When an O atom (of a hydroxyl; neighbours In at 2.19 Å (which has 5 O), In at 2.19 Å (6 O), In at 2.25 Å (5 O); H at 0.969 Å; 0.97 Å from the defect) at interstitial H (charge +1; as a hydroxyl; nearest metals In at 2.5 Å, In at 2.6 Å, In at 2.7 Å, Ga at 2.7 Å and Zn at 3.0 Å) in a-In–Ga–Zn–O with cation ratio In:Ga:Zn = 5:1:6 is calculated with HSE06 ΔSCF on r2SCAN geometries (remark: a learned potential made the glass; without the cell's charged background, about 0.2 eV higher per unit of positive charge), the core-level O 1s binding-energy shift (relative to its element's mean in the defect-free film) is 2.12 eV. We ran HSE06 ΔSCF on an O atom (bonded to 2 Ga at 1.88 to 2.06 Å, 1 In at 2.22 Å and 1 Zn at 2.29 Å; 4.7 Å from the defect's centre; 1.6 Å into the amorphous InGaZnO4 from the interface) at a Ga vacancy with added 2 H (charge -1; 4.0 Å into the amorphous InGaZnO4 from the interface) in a stack of amorphous HfO2 on amorphous InGaZnO4 (remark: atoms' shifts narrowly missed their lab check; one small model of the interface; includes a wider rearrangement of the stack; the passivant doesn't stay bonded at the defect) and found that its core-level O 1s binding-energy shift (relative to the mean line inside the amorphous InGaZnO4 without the defect) is -0.09 eV. When an O atom (bonded to 3 Ga at 1.82 to 1.95 Å; 5.1 Å into the β-Ga2O3 from the interface) in a stack of non-crystalline SiO$_{2}$ on the (001) plane of beta-phase Ga$_{2}$O$_{3}$ is calculated with r2SCAN ΔSCF on HSE06 geometries (remark: atoms' shifts narrowly missed their lab check; one small model of the interface), the core-level O 1s binding-energy shift (relative to the mean line inside the β-Ga2O3) is -0.38 eV. We ran HSE06 ΔSCF on an O atom (bonded to 3 Hf at 1.96 to 2.20 Å; 4.5 Å from the defect's centre; 2.2 Å into the amorphous HfO2 from the interface) at an O vacancy (charge 0; 2.7 Å into the amorphous HfO2 from the interface) in a stack of (001)Si/HfO$_{2}$ structure (remark: atoms' shifts narrowly missed their lab check; one small model of the interface) and found that its core-level O 1s binding-energy shift (relative to the mean line inside the amorphous HfO2 without the defect) is -0.26 eV. We ran PBEsol ΔSCF on r2SCAN geometries on magnesium at the scandium position complexed with zirconium at the scandium position (MgSc–ZrSc) in C-type Sc$_{2}$O$_{3}$ (charge 0, on the Sc site with 6 O at 2.12 Å and the Sc site with 6 O at 2.08 to 2.16 Å, atom: O with 1 Zr at 2.05 Å, 2 Sc at 2.10 to 2.17 Å and 1 Mg at 2.17 Å, 2.1 Å from the defect) (remark: such values missed their lab check) and found that its core-level O 1s binding-energy shift (relative to the perfect crystal) is 0.16 eV. We ran r2SCAN ΔSCF on r2SCAN+rVV10 geometries on an O atom (bonded to H and C, and to Hf of the surface) of intact adsorbed MeOH on HfO$_{2}$($\bar{1}$11) (monoclinic, hydroxylated, 2.3 terminal OH + 2.3 bridging OH + 2.3 H$_{2}$O per nm²) (θ = 0.76 nm⁻²) (remark: not checked against measurements) and found that its core-level O 1s binding-energy shift (relative to O bonded to H and C in gaseous MeOH) is -0.43 eV, its initial-state part of the O 1s shift (relative to O bonded to H and C in gaseous MeOH) is 1.58 eV and its final-state (screening) part of the O 1s shift (relative to O bonded to H and C in gaseous MeOH) is -2.01 eV. When oxygen at the phosphorus position complexed with oxygen at the phosphorus position (OP–OP) in cubic GaP (charge -2, atom: O with 3 Ga at 1.94 to 1.99 Å, part of the defect) is calculated with r2SCAN ΔSCF (remark: such values missed their lab check; one k-point can split like atoms by about 0.3 eV), the core-level O 1s binding-energy shift (relative to O on P's site at charge +1) is -0.98 eV, the initial-state part of the O 1s shift (relative to O on P's site at charge +1) is -1.24 eV and the final-state (screening) part of the O 1s shift (relative to O on P's site at charge +1) is 0.26 eV. When an O atom (of a hydroxyl; neighbours Ga at 1.92 Å (which has 4 O), In at 2.15 Å (4 O); H at 0.987 Å; 0.99 Å from the defect) at an O vacancy holding two H (charge +2; as one H on metal and a hydroxyl; the missing O was bonded to 3 In and 1 Ga; nearest metals In at 2.0 Å, In at 2.2 Å, Ga at 2.4 Å, In at 2.8 Å and In at 3.8 Å) in amorphous InGaO_x (In/Ga = 1/1) is calculated with HSE06 ΔSCF on r2SCAN geometries (remark: a learned potential made the glass; without the cell's charged background, about 0.2 eV higher per unit of positive charge), the core-level O 1s binding-energy shift (relative to its element's mean in the defect-free film) is 1.68 eV. When an O atom (in C4CrO4; bonded to C; one of 3 alike) of reacted Cr(CO)6 (split into C4CrO4 (on Ir), CO2 (with O from the slab, with no bond to the surface) and CO (on Ir)) on Ir(111)-(2×2)-O (θ = 1/4, fcc sites) (θ = 0.98 nm⁻²) is calculated with r2SCAN ΔSCF on r2SCAN+rVV10 geometries (remark: not checked against measurements; other products may be lower), the core-level O 1s binding-energy shift (relative to O bonded to C in gaseous Cr(CO)6, after adding the adsorbate-free surface's work function) is -2.15 eV, the initial-state part of the O 1s shift (relative to O bonded to C in gaseous Cr(CO)6, after adding the adsorbate-free surface's work function) is -0.01 eV and the final-state (screening) part of the O 1s shift (relative to O bonded to C in gaseous Cr(CO)6, after adding the adsorbate-free surface's work function) is -2.14 eV. We ran HSE06 ΔSCF on r2SCAN geometries on an O atom (neighbours In at 2.05 Å (which has 5 O), Zn at 2.05 Å (4 O), In at 2.08 Å (5 O); 2.72 Å from the defect) at an O vacancy with one H 3.7 Å away (charge -1; as H on metal; the missing O was bonded to 1 In and 2 Zn; the metals nearest to the vacant site are Zn at 1.7 Å, In at 1.8 Å, Zn at 1.8 Å, Zn at 3.0 Å and In at 3.4 Å) in amorphous InZnO_x (In/Zn = 2/1) (remark: not checked against measurements; a learned potential made the glass; it may ionize in a larger cell; metals trap two of the electrons, and in HSE06 such forms are almost never as stable as charge +1; without the cell's charged background, about 0.2 eV higher per unit of positive charge) and found that its core-level O 1s binding-energy shift (relative to its element's mean in the defect-free film) is -0.32 eV. We ran r2SCAN ΔSCF on HSE06 geometries on an O atom (bonded to 1 H at 0.98 Å and 2 Hf at 2.17 to 2.26 Å; bonded to the added H; 2.1 Å into the amorphous HfO2 from the interface) at interstitial H (charge +1; 1.9 Å into the amorphous HfO2 from the interface) in a stack of amorphous Al$_{2}$O$_{3}$ capped with amorphous HfO$_{2}$ (remark: atoms' shifts narrowly missed their lab check; one small model of the interface; includes a wider rearrangement of the stack) and found that its core-level O 1s binding-energy shift (relative to the same atom without the defect) is 1.67 eV. When an O atom (bonded to 2 Si at 1.65 to 1.66 Å with an angle of 160°; 2.8 Å from the defect's centre; 2.4 Å into the amorphous SiO2 from the Si0.5Ge0.5/SiO2 interface at the channel's upper face) at a Si dangling bond (backed by one Ge, one O and one Si) with added OH (charge 0; 0.2 Å into the amorphous SiO2 from the Si0.5Ge0.5/SiO2 interface at the channel's upper face) in a stack of HfO$_{2}$/SiO$_{2}$ on (001) Si$_{0.5}$Ge$_{0.5}$ coherently strained to silicon is calculated with HSE06 ΔSCF (remark: atoms' shifts narrowly missed their lab check; one small model of the interface; the alloy is an ordered stand-in), the core-level O 1s binding-energy shift (relative to the mean line inside the amorphous SiO2 on the channel's upper face without the defect) is 0.27 eV. We ran HSE06 ΔSCF on r2SCAN geometries on an O atom (neighbours In at 2.16 Å (which has 5 O), In at 2.17 Å (5 O), In at 2.21 Å (5 O), In at 2.31 Å (6 O); 2.88 Å from the defect) at an O vacancy holding two H (charge 0; as two H on metals; the missing O was bonded to 4 In; nearest metals In at 2.2 Å, In at 2.2 Å, In at 2.3 Å, In at 2.4 Å and Ga at 3.7 Å) in amorphous InGaO_x (In/Ga = 2/1) (remark: not checked against measurements; a learned potential made the glass) and found that its core-level O 1s binding-energy shift (relative to its element's mean in the defect-free film) is 0.43 eV. We ran HSE06 ΔSCF on r2SCAN geometries on an O atom (of a hydroxyl; neighbours In at 2.17 Å (which has 5 O), In at 2.25 Å (6 O), In at 2.28 Å (6 O); H at 0.995 Å; 0.99 Å from the defect) at interstitial H (charge -1; as a hydroxyl; nearest metals In at 2.6 Å, In at 2.6 Å, In at 2.7 Å, Zn at 2.9 Å and In at 2.9 Å) in amorphous InZnO_x (In/Zn = 5/1) (remark: a learned potential made the glass; it may ionize in a larger cell; metals trap two of the electrons, and in HSE06 such forms are almost never as stable as charge +1; includes a lasting rearrangement of the glass; without the cell's charged background, about 0.2 eV higher per unit of positive charge) and found that its core-level O 1s binding-energy shift (relative to its element's mean in the defect-free film) is 1.62 eV. We ran r2SCAN ΔSCF on an O atom (neighbours In at 2.10 Å (which has 6 O), In at 2.22 Å (6 O), In at 2.24 Å (6 O), In at 2.30 Å (5 O); 2.74 Å from the defect) at an O vacancy holding one H (charge -1; as H on metal; the missing O was bonded to 4 In; nearest metals In at 1.9 Å, In at 1.9 Å, In at 2.2 Å, In at 2.7 Å and In at 3.9 Å) in a-In–Ga–Zn–O with cation ratio In:Ga:Zn = 4:1:1 (remark: not checked against measurements; a learned potential made the glass; it may ionize in a larger cell; metals trap two of the electrons, and in HSE06 such forms are almost never as stable as charge +1; without the cell's charged background, about 0.2 eV higher per unit of positive charge) and found that its core-level O 1s binding-energy shift (relative to its element's mean in the defect-free film) is -0.26 eV. We ran LAK ΔSCF on r2SCAN geometries on an O atom (neighbours In at 2.11 Å (which has 6 O), In at 2.11 Å (5 O), In at 2.17 Å (6 O), In at 2.58 Å (4 O); 3.72 Å from the defect) at an O vacancy holding one H (charge -1; as H on metal; the missing O was bonded to 2 In and 2 Zn; nearest metals Zn at 1.9 Å, In at 2.2 Å, In at 2.3 Å, Zn at 2.3 Å and Zn at 3.0 Å) in amorphous In-Ga-Zn oxide (In:Ga:Zn = 3:1:1) (remark: not checked against measurements; a learned potential made the glass; it may ionize in a larger cell; metals trap two of the electrons, and in HSE06 such forms are almost never as stable as charge +1; without the cell's charged background, about 0.2 eV higher per unit of positive charge) and found that its core-level O 1s binding-energy shift (relative to its element's mean in the defect-free film) is -0.23 eV. We ran HSE06 ΔSCF on r2SCAN+rVV10 geometries on an O atom (bonded to H and C) of intact adsorbed HCOOH on bare InP(110) (coverage 0.68 per nm²) (remark: not checked against measurements; less sure, as electrons probably drifted into a level that the hole pulls down) and found that its core-level O 1s binding-energy shift (relative to O bonded to H and C in gaseous HCOOH) is -1.89 eV. When an O atom (neighbours Ga at 1.82 Å (which has 4 O), Ga at 1.85 Å (4 O), Ga at 1.91 Å (4 O); 2.44 Å from the defect) at an O vacancy (charge +2; the missing O was bonded to 3 Ga; nearest metals Ga at 2.1 Å, Ga at 2.4 Å, Ga at 3.0 Å, Ga at 3.1 Å and Ga at 3.6 Å) in amorphous InGaO_x (In/Ga = 1/5) is calculated with HSE06 ΔSCF on r2SCAN geometries (remark: not checked against measurements; a learned potential made the glass; includes a lasting rearrangement of the glass; without the cell's charged background, about 0.2 eV higher per unit of positive charge), the core-level O 1s binding-energy shift (relative to its element's mean in the defect-free film) is 0.87 eV. We ran r2SCAN ΔSCF on HSE06 geometries on an added O atom (bonded to 1 Al at 1.80 Å and 2 Ga at 1.90 to 1.92 Å; 1.1 Å into the Al0.25Ga0.75N from the interface at the N face (000-1) of Al0.25Ga0.75N) at an N dangling bond (backed by two Ga and one Al) with O in place of the N (charge 0; 1.1 Å into the Al0.25Ga0.75N from the interface at the N face (000-1) of Al0.25Ga0.75N) in a stack of SiO2 on the polar faces of Al0.25Ga0.75N (remark: atoms' shifts narrowly missed their lab check; one small model of the interface; includes this model's interface dipole) and found that its core-level O 1s binding-energy shift (relative to the mean line inside the amorphous SiO2 without the defect) is -0.23 eV. When boron on the nitrogen site complexed with oxygen at the nitrogen position (BN–ON) in h-BN (at the measured lattice, charge -1, atom: O with 3 B at 1.44 to 1.59 Å, part of the defect) is calculated with PBEsol ΔSCF on r2SCAN geometries (remark: such values missed their lab check), the core-level O 1s binding-energy shift (relative to O on N's site at charge +1) is -2.49 eV. When an O atom (bonded to 1 Si at 1.60 Å and 1 La at 2.20 Å with an angle of 137°; bonded to the added La; 4.5 Å into the amorphous SiO2 from the electrode's outer plane) at La on Si's site (3.0 Å into the amorphous SiO2 from the electrode's outer plane) in a stack of a-SiO$_{2}$ between two W(110) contacts (1.8 extra O/nm²) is calculated with LAK ΔSCF on r2SCAN geometries (remark: atoms' shifts narrowly missed their lab check; one small model of the interface; the stack has a lower, rebuilt form; includes a wider rearrangement of the stack; atoms move off their sites; the shift's zero is unsure by a few tenths of an eV), the core-level O 1s binding-energy shift (relative to the mean line 3 to 5.5 Å from the metal in the amorphous SiO2 without the defect) is -1.94 eV. When the O atom (of those within 4 Å) whose 1s level changes most at an O vacancy (charge +2) in a-In–Ga–Zn–O with cation ratio In:Ga:Zn = 1:3:6 is calculated with LAK ΔSCF on r2SCAN geometries (remark: not checked against measurements; a learned potential made the glass; without the cell's charged background, about 0.2 eV higher per unit of positive charge; some sites aren't minima in HSE06; most sites include a lasting rearrangement of the glass), the core-level O 1s binding-energy shift (relative to its element's mean in the defect-free film, mean over 37 sites) is 0.36 eV, the core-level O 1s binding-energy shift (relative to its element's mean in the defect-free film, lowest of 37 sites) is -0.89 eV, the core-level O 1s binding-energy shift (relative to its element's mean in the defect-free film, highest of 37 sites) is 1.18 eV, the core-level O 1s binding-energy shift (relative to its element's mean in the defect-free film, mean over the 4 sites where it's bonded to 2 Ga and 1 Zn) is 0.39 eV, the core-level O 1s binding-energy shift (relative to its element's mean in the defect-free film, mean over the 3 sites where it's bonded to 2 Ga and 2 Zn) is 1.02 eV and the core-level O 1s binding-energy shift (relative to its element's mean in the defect-free film, mean over the 3 sites where it's bonded to 1 Ga and 2 Zn) is -0.22 eV. We ran LAK ΔSCF on r2SCAN geometries on an O atom (neighbours Ga at 1.87 Å (which has 6 O), In at 2.08 Å (6 O), In at 2.12 Å (5 O); 3.84 Å from the defect) at an O vacancy (charge +2; the missing O was bonded to 2 In and 2 Zn; nearest metals In at 1.8 Å, Zn at 2.0 Å, Zn at 2.3 Å, In at 3.0 Å and Ga at 3.3 Å) in amorphous In-Ga-Zn oxide (In:Ga:Zn = 2:3:1) (remark: not checked against measurements; a learned potential made the glass; without the cell's charged background, about 0.2 eV higher per unit of positive charge) and found that its core-level O 1s binding-energy shift (relative to its element's mean in the defect-free film) is -0.71 eV. When an O atom (neighbours Ga at 1.83 Å (which has 4 O), Ga at 1.92 Å (4 O), Ga at 1.98 Å (5 O); 1.82 Å from the defect) at an O vacancy (charge +2; the missing O was bonded to 3 Ga; nearest metals Ga at 2.0 Å, Ga at 2.2 Å, Ga at 2.6 Å, Ga at 3.1 Å and Ga at 3.4 Å) in amorphous Ga$_{2}$O$_{3}$ is calculated with LAK ΔSCF on r2SCAN geometries (remark: not checked against measurements; a learned potential made the glass; without the cell's charged background, about 0.2 eV higher per unit of positive charge), the core-level O 1s binding-energy shift (relative to its element's mean in the defect-free film) is 0.67 eV. When an O atom (bonded to 1 Al at 1.79 Å, 2 Zn at 1.93 to 1.97 Å and 1 Mg at 2.17 Å; bonded to the added Mg; 0.5 Å into the amorphous InGaZn4O7 from the interface) at Mg on Zn's site with added H (charge +1; 2.2 Å into the amorphous InGaZn4O7 from the interface) in a stack of amorphous Al2O3 on amorphous InGaZn4O7 is calculated with r2SCAN ΔSCF on HSE06 geometries (remark: atoms' shifts narrowly missed their lab check; one small model of the interface), the core-level O 1s binding-energy shift (relative to the same atom without the defect) is 0.46 eV. When calcium at the aluminum position complexed with silicon at the aluminum position (CaAl–SiAl) in alpha-Al$_{2}$O$_{3}$ (charge -2, atom: O with 1 Si at 1.67 Å, 2 Al at 1.83 to 2.02 Å and 1 Ca at 2.13 Å, 1.7 Å from the defect) is calculated with PBEsol ΔSCF on r2SCAN geometries (remark: such values missed their lab check), the core-level O 1s binding-energy shift (relative to the perfect crystal) is -0.68 eV. We ran r2SCAN ΔSCF on HSE06 geometries on an O atom (bonded to 4 Hf at 2.17 to 2.24 Å; 3.1 Å from the defect's centre; 2.6 Å into the monoclinic HfO2 from the interface) at an O vacancy (charge -1; spin moment 1 μB; 0.8 Å into the monoclinic HfO2 from the interface) in a stack of monoclinic HfO$_{2}$(001) slab supported on non-crystalline SiO$_{2}$ (remark: atoms' shifts narrowly missed their lab check; one small model of the interface; the mean of any spin-split line) and found that its core-level O 1s binding-energy shift (relative to the same atom without the defect) is -0.28 eV. When an O atom (bonded to 2 Si at 1.61 to 1.65 Å with an angle of 153°; 2.4 Å from the defect's centre; 0.3 Å into the amorphous Si4O5N2 from the interface) at interstitial H (charge -1; 1.0 Å into the Si from the interface) in a stack of (001)Si/Si$_{4}$O$_{5}$N$_{2}$ structure is calculated with r2SCAN ΔSCF on HSE06 geometries (remark: atoms' shifts narrowly missed their lab check; one small model of the interface; a bond of the stack has broken), the core-level O 1s binding-energy shift (relative to the same atom without the defect) is -0.42 eV. When an O atom (in CO; bonded to C) of reacted COS (split into CO (on Co) and S (on Co)) on bare Co(0001) (coverage 1.19 per nm²) is calculated with r2SCAN ΔSCF on r2SCAN+rVV10 geometries (remark: not checked against measurements; other products may be lower), the core-level O 1s binding-energy shift (relative to O bonded to C in gaseous COS, after adding the adsorbate-free surface's work function) is -4.65 eV, the initial-state part of the O 1s shift (relative to O bonded to C in gaseous COS, after adding the adsorbate-free surface's work function) is -0.59 eV and the final-state (screening) part of the O 1s shift (relative to O bonded to C in gaseous COS, after adding the adsorbate-free surface's work function) is -4.06 eV. When an O atom (bonded to C and Si, and to W of the surface; one of 2 alike) of intact adsorbed Si(OEt)4 on pristine W(110) (θ = 0.88 nm⁻²) is calculated with PBEsol ΔSCF on r2SCAN+rVV10 geometries (remark: not checked against measurements; partly dissociated, with a bond stretched by over 18%; at best metastable, as a reacted form is lower), the core-level O 1s binding-energy shift (relative to O bonded to C and Si in gaseous Si(OEt)4, after adding the adsorbate-free surface's work function) is -0.44 eV. When an O atom (in CO; bonded to C) of reacted Mo(CO)6 (split into C5MoO5 (on Ni) and CO (on Ni)) on bare Ni(111) (coverage 1.20 per nm²) is calculated with RPBE ΔSCF on r2SCAN+rVV10 geometries (remark: not checked against measurements; other products may be lower), the core-level O 1s binding-energy shift (relative to O bonded to C in gaseous hexacarbonylmolybdenum, after adding the adsorbate-free surface's work function) is -3.95 eV. When an O atom (bonded to 2 Hf at 2.08 Å and 2 Mo at 2.27 to 2.41 Å; 2.4 Å from the defect's centre; 1.9 Å into the monoclinic HfO2(010) from the electrode's outer plane) at an O vacancy (4.3 Å into the monoclinic HfO2(010) from the electrode's outer plane) in a stack of metal-insulator-metal stack (monoclinic HfO$_{2}$(010), Mo(110) electrodes, O excess of 5.6 atoms/nm²) is calculated with r2SCAN ΔSCF (remark: atoms' shifts narrowly missed their lab check; one small model of the interface; a lower structure may be missing; the shift's zero is unsure by a few tenths of an eV), the core-level O 1s binding-energy shift (relative to the mean line 3 to 5.5 Å from the metal in the monoclinic HfO2(010) without the defect) is -0.25 eV.